Calculated properties

## SrSc2PbO6 (P4/mmm)
PW91 results
average volume per atom: 14 Å^3/atom

## rhombohedral ordered Si0.5Sn0.5 (R3m, rhombohedral)
r²SCAN+rVV10 results
average volume per atom: 27 Å^3/atom

## rhombohedral ordered In0.5Al0.5N (R-3m, rhombohedral)
LDA results
average volume per atom: 10 Å^3/atom

## rhombohedral ScGa3O6 (R3, rhombohedral), +1.5% [11-20] uniaxial strain
MACE-MPA-0 (machine-learned potential) results
average volume per atom: 11 Å^3/atom

## trigonal ordered Ga0.5Al0.5P (P3m1, trigonal), (11-20) plane strained biaxially by -1.2%
GFN1-xTB (tight binding) results
average volume per atom: 22 Å^3/atom

## trigonal Al4TeSeS2 (P3m1, trigonal), under an applied pressure of 6 GPa
LDA results
average volume per atom: 21 Å^3/atom

## WGe2 (I4/mmm), at 3 GPa
GGA-PBE results
average volume per atom: 15 Å^3/atom

## monoclinic Cu7Zn (P2/m, monoclinic)
GFN1-xTB (tight binding) results
average volume per atom: 15 Å^3/atom